{"formula": "NiCu3", "sg": "R-3m, rhombohedral", "xc": "DFT-LDA", "remark": "doubtful", "mean Fermi velocity [10⁵ m/s]": 5.510}